DFT results

According to TPSS, the neutral point defect V_Mo in ordered W₂.₅Mo₀.₅Al (P-4m2, no. 115) (calculated in a cell of 32 atoms) has an electronic DOS in a window of about ±0.4 eV centered on the Fermi energy of 0.471 states/eV per atom.